Relaxed structures from a DFT study of the step BH3(g) → BH2* + H* (at the two atoms of one dimer (bare Si and bare Sn)) on clean Si(001)-2×1

They can include metastable forms, forms that only their symmetry keeps from distorting, and reference structures, such as a clean host or a free molecule. Many lattices were held, and may come from another functional. Learned potentials proposed many of the starting structures, and made any amorphous part.

A slab (1 B, 35 H, 111 Si and 1 Sn atoms), relaxed in r2SCAN+rVV10 with the first 64 atoms held:
148
Lattice="15.3748 0 0 0 15.3748 0 0 0 21" pbc="T T F"
H 1.922 0.789 4.75
H 5.766 0.789 4.75
H 9.609 0.789 4.75
H 13.453 0.789 4.75
H 1.922 3.055 4.75
H 5.766 3.055 4.75
H 9.609 3.055 4.75
H 13.453 3.055 4.75
H 1.922 4.633 4.75
H 5.766 4.633 4.75
H 9.609 4.633 4.75
H 13.453 4.633 4.75
H 1.922 6.899 4.75
H 5.766 6.899 4.75
H 9.609 6.899 4.75
H 13.453 6.899 4.75
H 1.922 8.476 4.75
H 5.766 8.476 4.75
H 9.609 8.476 4.75
H 13.453 8.476 4.75
H 1.922 10.742 4.75
H 5.766 10.742 4.75
H 9.609 10.742 4.75
H 13.453 10.742 4.75
H 1.922 12.32 4.75
H 5.766 12.32 4.75
H 9.609 12.32 4.75
H 13.453 12.32 4.75
H 1.922 14.586 4.75
H 5.766 14.586 4.75
H 9.609 14.586 4.75
H 13.453 14.586 4.75
Si 1.922 1.922 5.718
Si 5.766 1.922 5.718
Si 9.609 1.922 5.718
Si 13.453 1.922 5.718
Si 1.922 5.766 5.718
Si 5.766 5.766 5.718
Si 9.609 5.766 5.718
Si 13.453 5.766 5.718
Si 1.922 9.609 5.718
Si 5.766 9.609 5.718
Si 9.609 9.609 5.718
Si 13.453 9.609 5.718
Si 1.922 13.453 5.718
Si 5.766 13.453 5.718
Si 9.609 13.453 5.718
Si 13.453 13.453 5.718
Si 0 1.922 7.077
Si 3.844 1.922 7.077
Si 7.687 1.922 7.077
Si 11.531 1.922 7.077
Si 0 5.766 7.077
Si 3.844 5.766 7.077
Si 7.687 5.766 7.077
Si 11.531 5.766 7.077
Si 0 9.609 7.077
Si 3.844 9.609 7.077
Si 7.687 9.609 7.077
Si 11.531 9.609 7.077
Si 0 13.453 7.077
Si 3.844 13.453 7.077
Si 7.687 13.453 7.077
Si 11.531 13.453 7.077
Si 3.908 0 8.43
Si 7.671 0 8.432
Si 11.6 0 8.427
Si 15.361 0 8.435
Si 3.859 3.84 8.427
Si 7.637 3.848 8.444
Si 11.532 3.847 8.444
Si 15.319 3.838 8.42
Si 3.907 7.687 8.428
Si 7.666 7.687 8.434
Si 11.585 7.687 8.43
Si 15.361 7.687 8.433
Si 3.859 11.535 8.427
Si 7.637 11.527 8.444
Si 11.532 11.528 8.444
Si 15.319 11.537 8.42
Si 1.956 0 9.69
Si 9.644 0 9.676
Si 1.893 3.841 9.684
Si 9.579 3.874 9.746
Si 1.954 7.688 9.688
Si 9.634 7.687 9.694
Si 1.893 11.534 9.684
Si 9.579 11.501 9.746
Si 5.793 0 9.887
Si 13.484 0 9.889
Si 5.732 3.835 9.876
Si 13.434 3.821 9.862
Si 5.785 7.688 9.888
Si 13.476 7.688 9.878
Si 5.733 11.54 9.876
Si 13.434 11.555 9.862
Si 1.921 1.923 11.014
Si 9.612 1.912 11.023
Si 1.926 5.762 11.009
Si 1.926 9.613 11.01
Si 1.921 13.452 11.013
Si 9.612 13.462 11.023
Si 9.561 5.821 11.077
Si 9.561 9.553 11.077
Si 13.494 5.738 11.247
Si 13.494 9.637 11.246
Si 5.762 1.918 11.293
Si 13.451 1.918 11.3
Si 5.76 5.745 11.274
Si 5.761 9.629 11.274
Si 5.762 13.456 11.293
Si 13.451 13.457 11.301
Si 3.737 1.816 12.549
Si 0.106 2.029 12.548
Si 0.113 5.644 12.54
Si 11.488 5.703 12.493
Si 3.743 5.867 12.536
Si 3.743 9.508 12.537
Si 0.112 9.73 12.54
Si 11.488 9.675 12.492
Si 0.107 13.345 12.548
Si 3.736 13.56 12.548
Si 11.428 1.767 12.564
Si 7.787 2.007 12.551
Si 7.747 5.75 12.567
Si 7.747 9.624 12.567
Si 7.787 13.365 12.551
Si 11.428 13.609 12.564
Si 0.989 0 13.28
Si 8.688 -0.001 13.308
Si 2.853 3.845 13.281
Si 10.495 3.757 13.26
Si 0.976 7.687 13.258
Si 2.854 11.531 13.281
Si 10.493 11.62 13.261
Si 8.286 3.863 13.938
Si 7.728 7.687 13.91
Si 8.285 11.51 13.94
Si 3.212 0 14.003
Si 0.627 3.84 14.012
Si 3.2 7.688 13.978
Sn 10.886 7.689 14.015
Si 0.627 11.534 14.012
Si 10.919 0.001 14.061
H 6.41 7.688 14.634
B 9.171 7.686 15.4
H 9.107 6.642 15.989
H 9.103 8.727 15.993

A slab (1 B, 35 H, 111 Si and 1 Sn atoms), relaxed in rev-vdW-DF2 with the first 64 atoms held:
148
Lattice="15.3748 0 0 0 15.3748 0 0 0 21" pbc="T T F"
H 1.922 0.789 4.75
H 5.766 0.789 4.75
H 9.609 0.789 4.75
H 13.453 0.789 4.75
H 1.922 3.055 4.75
H 5.766 3.055 4.75
H 9.609 3.055 4.75
H 13.453 3.055 4.75
H 1.922 4.633 4.75
H 5.766 4.633 4.75
H 9.609 4.633 4.75
H 13.453 4.633 4.75
H 1.922 6.899 4.75
H 5.766 6.899 4.75
H 9.609 6.899 4.75
H 13.453 6.899 4.75
H 1.922 8.476 4.75
H 5.766 8.476 4.75
H 9.609 8.476 4.75
H 13.453 8.476 4.75
H 1.922 10.742 4.75
H 5.766 10.742 4.75
H 9.609 10.742 4.75
H 13.453 10.742 4.75
H 1.922 12.32 4.75
H 5.766 12.32 4.75
H 9.609 12.32 4.75
H 13.453 12.32 4.75
H 1.922 14.586 4.75
H 5.766 14.586 4.75
H 9.609 14.586 4.75
H 13.453 14.586 4.75
Si 1.922 1.922 5.718
Si 5.766 1.922 5.718
Si 9.609 1.922 5.718
Si 13.453 1.922 5.718
Si 1.922 5.766 5.718
Si 5.766 5.766 5.718
Si 9.609 5.766 5.718
Si 13.453 5.766 5.718
Si 1.922 9.609 5.718
Si 5.766 9.609 5.718
Si 9.609 9.609 5.718
Si 13.453 9.609 5.718
Si 1.922 13.453 5.718
Si 5.766 13.453 5.718
Si 9.609 13.453 5.718
Si 13.453 13.453 5.718
Si 0 1.922 7.077
Si 3.844 1.922 7.077
Si 7.687 1.922 7.077
Si 11.531 1.922 7.077
Si 0 5.766 7.077
Si 3.844 5.766 7.077
Si 7.687 5.766 7.077
Si 11.531 5.766 7.077
Si 0 9.609 7.077
Si 3.844 9.609 7.077
Si 7.687 9.609 7.077
Si 11.531 9.609 7.077
Si 0 13.453 7.077
Si 3.844 13.453 7.077
Si 7.687 13.453 7.077
Si 11.531 13.453 7.077
Si 3.908 0 8.442
Si 7.672 0 8.443
Si 11.6 0 8.44
Si 15.36 0 8.446
Si 3.857 3.84 8.437
Si 15.319 3.838 8.432
Si 3.906 7.687 8.44
Si 7.664 7.687 8.444
Si 11.585 7.687 8.441
Si 15.36 7.687 8.444
Si 3.858 11.535 8.437
Si 15.32 11.537 8.433
Si 7.638 3.847 8.455
Si 11.53 3.846 8.455
Si 7.639 11.528 8.455
Si 11.531 11.528 8.455
Si 1.954 0.001 9.713
Si 9.644 0 9.702
Si 1.894 3.841 9.709
Si 1.952 7.688 9.712
Si 9.632 7.687 9.712
Si 1.894 11.533 9.709
Si 9.58 3.874 9.771
Si 9.58 11.5 9.771
Si 5.795 0 9.905
Si 13.485 0 9.908
Si 5.731 3.834 9.89
Si 13.432 3.82 9.878
Si 5.785 7.688 9.907
Si 13.476 7.688 9.895
Si 5.731 11.541 9.89
Si 13.433 11.556 9.878
Si 1.921 1.923 11.049
Si 1.926 5.763 11.045
Si 1.926 9.612 11.046
Si 1.922 13.452 11.048
Si 9.613 1.912 11.06
Si 9.557 5.823 11.109
Si 9.557 9.551 11.11
Si 9.613 13.462 11.059
Si 5.762 1.92 11.316
Si 13.451 1.919 11.325
Si 5.76 5.743 11.297
Si 13.495 5.738 11.269
Si 5.76 9.632 11.297
Si 13.495 9.637 11.269
Si 5.762 13.455 11.316
Si 13.451 13.456 11.326
Si 11.49 5.702 12.528
Si 11.49 9.675 12.529
Si 3.743 1.807 12.59
Si 11.435 1.757 12.609
Si 0.101 2.038 12.59
Si 7.781 2.019 12.594
Si 0.106 5.636 12.582
Si 7.74 5.739 12.606
Si 3.749 5.877 12.578
Si 3.75 9.499 12.578
Si 7.74 9.635 12.607
Si 0.105 9.738 12.583
Si 0.102 13.337 12.589
Si 7.781 13.354 12.593
Si 3.742 13.569 12.589
Si 11.434 13.618 12.609
Si 0.992 0 13.324
Si 2.854 3.846 13.324
Si 10.484 3.752 13.305
Si 0.977 7.687 13.301
Si 2.855 11.531 13.324
Si 10.482 11.625 13.306
Si 8.685 -0.001 13.352
Si 7.703 7.687 13.944
Si 8.26 3.865 14.031
Si 8.258 11.508 14.033
Si 3.231 0.001 14.089
Si 10.933 0.001 14.143
Si 0.61 3.84 14.097
Si 3.22 7.688 14.066
Sn 10.879 7.688 14.071
Si 0.611 11.534 14.096
H 6.364 7.688 14.662
B 9.135 7.685 15.451
H 9.085 6.635 16.045
H 9.082 8.733 16.049

A slab (1 B, 35 H, 111 Si and 1 Sn atoms), relaxed in PBEsol with the first 64 atoms held:
148
Lattice="15.3748 0 0 0 15.3748 0 0 0 21" pbc="T T F"
H 1.922 0.789 4.75
H 5.766 0.789 4.75
H 9.609 0.789 4.75
H 13.453 0.789 4.75
H 1.922 3.055 4.75
H 5.766 3.055 4.75
H 9.609 3.055 4.75
H 13.453 3.055 4.75
H 1.922 4.633 4.75
H 5.766 4.633 4.75
H 9.609 4.633 4.75
H 13.453 4.633 4.75
H 1.922 6.899 4.75
H 5.766 6.899 4.75
H 9.609 6.899 4.75
H 13.453 6.899 4.75
H 1.922 8.476 4.75
H 5.766 8.476 4.75
H 9.609 8.476 4.75
H 13.453 8.476 4.75
H 1.922 10.742 4.75
H 5.766 10.742 4.75
H 9.609 10.742 4.75
H 13.453 10.742 4.75
H 1.922 12.32 4.75
H 5.766 12.32 4.75
H 9.609 12.32 4.75
H 13.453 12.32 4.75
H 1.922 14.586 4.75
H 5.766 14.586 4.75
H 9.609 14.586 4.75
H 13.453 14.586 4.75
Si 1.922 1.922 5.718
Si 5.766 1.922 5.718
Si 9.609 1.922 5.718
Si 13.453 1.922 5.718
Si 1.922 5.766 5.718
Si 5.766 5.766 5.718
Si 9.609 5.766 5.718
Si 13.453 5.766 5.718
Si 1.922 9.609 5.718
Si 5.766 9.609 5.718
Si 9.609 9.609 5.718
Si 13.453 9.609 5.718
Si 1.922 13.453 5.718
Si 5.766 13.453 5.718
Si 9.609 13.453 5.718
Si 13.453 13.453 5.718
Si 0 1.922 7.077
Si 3.844 1.922 7.077
Si 7.687 1.922 7.077
Si 11.531 1.922 7.077
Si 0 5.766 7.077
Si 3.844 5.766 7.077
Si 7.687 5.766 7.077
Si 11.531 5.766 7.077
Si 0 9.609 7.077
Si 3.844 9.609 7.077
Si 7.687 9.609 7.077
Si 11.531 9.609 7.077
Si 0 13.453 7.077
Si 3.844 13.453 7.077
Si 7.687 13.453 7.077
Si 11.531 13.453 7.077
Si 3.915 0 8.43
Si 7.674 0 8.43
Si 11.609 0 8.427
Si 15.363 0 8.433
Si 3.857 3.839 8.425
Si 7.634 3.847 8.444
Si 11.527 3.847 8.445
Si 15.314 3.837 8.421
Si 3.913 7.687 8.427
Si 7.667 7.687 8.431
Si 11.591 7.687 8.43
Si 15.363 7.688 8.431
Si 3.857 11.535 8.425
Si 7.634 11.528 8.444
Si 11.528 11.528 8.445
Si 15.314 11.537 8.421
Si 1.959 0 9.688
Si 9.649 0 9.673
Si 1.89 3.841 9.684
Si 1.957 7.688 9.687
Si 9.635 7.687 9.689
Si 1.891 11.533 9.684
Si 9.576 3.875 9.752
Si 9.576 11.499 9.751
Si 5.8 0 9.886
Si 13.491 0 9.89
Si 5.727 3.832 9.871
Si 13.429 3.819 9.861
Si 5.79 7.688 9.885
Si 13.482 7.688 9.875
Si 5.727 11.542 9.871
Si 13.429 11.556 9.861
Si 1.922 1.923 11.017
Si 9.612 1.909 11.029
Si 1.926 5.763 11.011
Si 1.927 9.612 11.014
Si 1.922 13.452 11.015
Si 9.612 13.465 11.027
Si 9.559 5.825 11.083
Si 9.559 9.549 11.082
Si 13.505 5.74 11.24
Si 13.504 9.636 11.239
Si 5.761 1.918 11.287
Si 13.45 1.918 11.297
Si 5.759 5.744 11.263
Si 5.76 9.632 11.263
Si 5.762 13.457 11.286
Si 13.45 13.458 11.298
Si 3.741 1.798 12.546
Si 0.103 2.046 12.547
Si 0.115 5.629 12.543
Si 11.499 5.703 12.485
Si 3.75 5.884 12.529
Si 3.751 9.492 12.531
Si 0.114 9.744 12.544
Si 11.498 9.678 12.484
Si 0.104 13.329 12.545
Si 3.74 13.578 12.545
Si 11.433 1.744 12.566
Si 7.781 2.025 12.552
Si 7.736 5.744 12.565
Si 7.736 9.63 12.564
Si 7.782 13.347 12.55
Si 11.432 13.635 12.566
Si 1.002 0 13.232
Si 10.474 3.746 13.202
Si 2.846 3.845 13.231
Si 0.999 7.687 13.217
Si 2.846 11.531 13.23
Si 10.472 11.633 13.204
Si 8.694 -0.001 13.267
Si 7.677 7.687 13.902
Si 3.211 0.001 14.028
Si 0.635 3.839 14.036
Si 8.283 3.872 13.959
Si 3.215 7.688 14.003
Sn 10.821 7.692 13.965
Si 0.636 11.536 14.034
Si 8.281 11.502 13.961
Si 10.909 0.002 14.093
H 6.316 7.688 14.583
B 9.128 7.687 15.359
H 9.092 6.632 15.954
H 9.087 8.741 15.958
